Calculated properties

Co2 Fe1 Ni1 (C2/m) | PBE | formation enthalpy: 0.00 eV per atom